Task: estimate the HSE06 result for BaAg2SnS3Se in P1.
Answer: computed largest spacing between adjacent energy levels near the Fermi level 1.329 eV and computed energy gap between occupied and unoccupied states 1.329 eV